Calculated properties

- CaSrTi2O6 (#225): rigid-ion Morse (force field) (remark: without LO-TO splitting) highest zone-center phonon 899 cm⁻¹
- Sn2Ge3Si3 (Pm): PET-OMat-S (machine-learned potential) (remark: without LO-TO splitting) highest zone-center phonon 404 cm⁻¹
- A15 V3Al: DFT-PBE (remark: doubtful: it includes the strain energy of another functional's geometry) formation energy -0.1 eV per atom
- NbH (#139), -0.75% biaxial strain in the (001) plane: rSCAN density of states within about 0.2 eV of the Fermi level 0.453 states/eV per atom, mean Fermi velocity 5.241 10⁵ m/s
- Pt3NiGeSi3 (Pm), at 4 GPa: DFT-PBE lattice constant a 5.549 Å, lattice constant b 3.547 Å, lattice constant c 5.955 Å, density 11.35 g/cm³, mean distance to the nearest neighbour 2.385 Å, shortest distance from Ge to its first shell of neighbours 2.432 Å
- ScAlN2 (#166): r²SCANh computed band gap 1.9 eV
- body-centered tetragonal Sn (#139), +2.4% biaxial strain in the (110) plane, other dimensions held: DFT-r2SCAN density of states within about 0.2 eV of the Fermi level 0.515 states/eV per atom, mean Fermi velocity 15.58 10⁵ m/s, mean in-plane stress, positive in tension 2.290 GPa
- TiO2(B) (#12), -3% biaxial strain in the (001) plane: SevenNet-0 (machine-learned potential) energy relative to the unstrained cell 21.31 meV/atom, mean in-plane stress, positive in tension -9.255 GPa